DFT results

| Crystal | System | Theory | Remark | Quadrupole coupling C_Q of ¹⁷O [MHz] | Field-gradient asymmetry η |
|---|---|---|---|---|---|
| a-InGaZnO<sub>4</sub> (cooling rate 270 K/ps) | O atom (bonded to 1 In and 2 Ga at 1.87 to 2.20 Å), defect-free, quenched sample 2 | DFT (r2SCAN) | such values missed their lab check; a learned potential made the glass | 5.50 | 0.75 |